RbNa6BiO6 (#166)
functional: r²SCAN+SOC
valence-band spin-splitting energy: 0.00 meV
valence-band spin-splitting constant: 0.00 eV Å
magnitude of the conduction-band spin splitting: 0.00 meV
conduction-band spin-splitting constant α: 0.00 eV Å

ScHfSb (I4/mmm)
functional: DFT-r2SCAN
Sc 3d contribution to N(E_F) in states per eV per Sc atom: 1.33
Hf 5d contribution to N(E_F) in states per eV per Hf atom: 1.10
Sb 5s contribution to N(E_F) in states per eV per Sb atom: 0.008
Sb 5p contribution to N(E_F) in states per eV per Sb atom: 0.081